{"compound": "monoclinic Ti2BC(20-1) surface", "space_group": "No. 12", "method": "DFT (r2SCAN)", "surface energy [J/m2]": 2.6}
{"compound": "monoclinic ScTiPt2", "space_group": "No. 8", "method": "DFT (r2SCAN)", "density [g/cm³]": 11.65, "energy above competing phases [meV/atom]": 8, "cohesive energy [eV/atom]": 6.18, "states at Fermi level [per eV per atom]": 0.34}